Calculated properties

According to ωB97M-V//r2SCAN+rVV10, the reaction Zr(tfac)* + F* + Htfac(g) → Zr(tfac)2* + HF(g) (tfac = trifluoroacetylacetonate) at the added Zr atom (originally bonded to 6 F) on β-ZrF4(100) with one added ZrF4 unit (1.54 nm² cell) (remark: not checked against measurements) has a reaction energy of the ligand's uptake of -0.52 eV.

At the RPBE//r2SCAN+rVV10 level, the reaction In(CF3COO)* + F* + CF3COOH(g) → In(CF3COO)2* + HF(g) at a top In atom (originally bonded to 6 F) on InF3 (01-12) (in-plane supercell area: 1.17 nm2) (remark: not checked against measurements; a state may be metastable) shows a reaction energy of the ligand's uptake of 0.87 eV.

At the HSE06-D3(BJ)//r2SCAN+rVV10 level, the reaction Cu(py)* + pyridine(g) → Cu(py)2* (py = pyridine) at a top Cu atom (originally bonded to 3 I) on CuI (110) (in-plane supercell area: 1.52 nm2) (remark: not checked against measurements; a state may be metastable; crowded by its periodic images; includes a rearrangement of the surface) shows a reaction energy of the ligand's uptake of -0.51 eV.

At the ωB97M-V//r2SCAN+rVV10 level, the reaction Hf(CH3)3* + F* + CH4(g) → Hf(CH3)4* + HF(g) at a top Hf atom (originally bonded to 6 F) on HfF4 (-111) (in-plane supercell area: 1.78 nm2) (remark: not checked against measurements) shows a reaction energy of the ligand's uptake of 3.14 eV.

According to HSE06-D3(BJ)//r2SCAN+rVV10, the reaction Ti(CH3COO)* + CH3COOH(g) → Ti(CH3COO)2* + H* (on O) at a top Ti atom (originally bonded to 5 O) on adsorbate-free anatase TiO2(101) (in-plane supercell area: 1.55 nm2) (remark: not checked against measurements; a state may be metastable) has a reaction energy of the ligand's uptake of -1.08 eV.

According to ωB97M-V//r2SCAN+rVV10, the reaction Ni(OCH3)* + F* + CH3OH(g) → Ni(OCH3)2* + HF(g) at a top Ni atom (originally bonded to 5 F) on NiF2 (110) (in-plane supercell area: 1.20 nm2) (remark: not checked against measurements) has a reaction energy of the ligand's uptake of 0.24 eV.

According to ωB97M-V//r2SCAN+rVV10, the reaction Sr* + PMe3(g) → Sr(PMe3)* at a top Sr atom (originally bonded to 7 F) on SrF2 (111) (in-plane supercell area: 1.29 nm2) (remark: not checked against measurements) has a reaction energy of the ligand's uptake of -0.53 eV.

At the ωB97M-V//r2SCAN+rVV10 level, the reaction Al(CH3COO)* + F* + CH3COOH(g) → Al(CH3COO)2* + HF(g) at the added Al atom (originally bonded to 5 F) on α-AlF3(01-12) with one extra AlF3 formula unit (in-plane supercell area: 1.92 nm2) (remark: not checked against measurements; a state may be metastable) shows a reaction energy of the ligand's uptake of -0.95 eV.